We ran r2SCAN+rVV10 on Mg2(BO3)(OH) in Pnma and found that its energy of formation is -2.56 eV/atom.

We ran r2SCAN on Sc6Hf2H15 in Imm2 and found that its net moment is 0.00 μB/atom.

We ran r2SCAN on ScCuBaS3 in Cmcm and found that its density is 4.43 g/cm³, its energy above competing phases is -67 meV/atom and its cohesive energy is 5.03 eV/atom.

When Al2MnNiO6 in R3 is calculated with r2SCAN+U, the net moment is 0.10 μB/atom.

We ran r2SCAN on Sc2CoSrS6 in C2/m and found that its largest atomic moment is 0.70 μB, its magnetisation is 0.00 T, its size of the spin polarisation at Fermi level is 0.00 % and its lead of parallel spins over the best other order is -5 meV per magnetic atom.

When Mn2SiN in P63/mmc (double counting: fixed, bands: pbesol, kelvin: 600) is calculated with PBEsol+DMFT at 600 K with a fixed double counting, paramagnetic, the paramagnet's gap by DMFT is 0.0 eV, the paramagnet's largest lasting local moment along one axis by DMFT is 2.42 μB and the largest instantaneous local moment along one axis by DMFT is 2.92 μB.

When LiHf4B6 in P-6m2 is calculated with r2SCAN (remark: the magnetic order is undecided), the net moment is 0.05 μB/atom.

We ran r2SCAN+U on BiVO3 in P21/c and found that its density is 8.51 g/cm³ and its energy above competing phases is 57 meV/atom.

When In2ScN3 in Cm is calculated with r2SCAN, the volume is 14.3 Å³/atom.

We ran r2SCAN on Sc5C3As in Cmcm and found that its volume is 15.5 Å³/atom.

When HfSc2Si in P-4 is calculated with r2SCAN, the density is 5.93 g/cm³, the energy above competing phases is 75 meV/atom, the cohesive energy is 5.26 eV/atom and the states at Fermi level is 0.77 per eV per atom.

When HfYbDy in P-3 is calculated with r2SCAN, the density is 9.52 g/cm³ and the states at Fermi level is 0.95 per eV per atom.

We ran r2SCAN+U on TaMoO4 in P-421m and found that its computed band gap is 2.26 eV.

We ran r2SCAN on Rh3Sc3SiS2 in P-62m and found that its energy of formation is -1.32 eV/atom.

When the (105) surface of AlFeMn in I4mm is calculated with r2SCAN, the surface energy is 1.86 J/m2.

We ran r2SCAN on clinoenstatite (MgSiO3) in P21/c and found that its shear modulus is 79 GPa and its Young's modulus is 192 GPa. In the lab, MgSiO3 (perovskite) shows a shear modulus of 177 GPa (single crystal, aggregate average, Brillouin spectroscopy). In the lab, MgSiO3 (phase not stated) shows a Young's modulus of 90 GPa (ceramic).

We ran r2SCAN+rVV10 on Cr2Y2S5 in Pca2_1 and found that its net moment is 0.00 μB/atom.

We ran r2SCAN on Mg2BaP2 in P-3m1 and found that its shear modulus is 41 GPa and its Young's modulus is 98 GPa.

When Ir2Al2Ba3O12 in Pn-3m is calculated with r2SCAN, the density is 7.30 g/cm³, the energy above competing phases is 160 meV/atom and the cohesive energy is 5.36 eV/atom.

We ran r2SCAN on Be4ZrC3 in R-3m and found that its shear modulus is 208 GPa and its Young's modulus is 470 GPa.

When the (0001) surface of Co3Fe5Hf2Sc2 in P-6m2 is calculated with r2SCAN, the surface energy is 2.27 J/m2.

We ran r2SCAN on Pt3Co2Fe in Cmmm and found that its largest atomic moment is 3.38 μB, its magnetisation is 1.21 T, its size of the spin polarisation at Fermi level is 56 % and its lead of parallel spins over the best other order is 9 meV per magnetic atom.

We ran r2SCAN+U on CsFeO2 in P6322 and found that its energy of formation is -1.69 eV/atom.

We ran r2SCAN on CoMnB4 in P2_1/m and found that its density is 6.04 g/cm³, its cohesive energy is 5.62 eV/atom and its states at Fermi level is 0.006 per eV per atom.

When aluminum oxide in P2/m is calculated with r2SCAN, the energy of formation is -3.06 eV/atom. In experiments on Al2O3 (phase not stated), the formation enthalpy is -1669.8 kJ/mol, or -3.4613 eV/atom (298 K).

When Sr2GeTcO6 in Fm-3m is calculated with r2SCAN, the energy of formation is -2.41 eV/atom.

When GaMnB in Cmcm is calculated with r2SCAN, the net moment is 0.00 μB/atom.

We ran HSE06 on Cr8CoCd3S16 in P6_3mc and found that its computed band gap is 1.90 eV.

We ran HSE06 on MnCr3B8 in R-3m and found that its computed band gap is 0.00 eV.

When Zr2OSe3 in P21/m is calculated with r2SCAN+rVV10, the volume is 21.6 Å³/atom.

When FeNbGe in P4/nmm is calculated with r2SCAN, the bulk modulus is 180 GPa.

We ran DD-r2SCANH with spin-orbit coupling on thallium gallium diselenide in C2/c and found that its excess of the least direct gap over the band gap by DD-r2SCANH is 0.19 eV.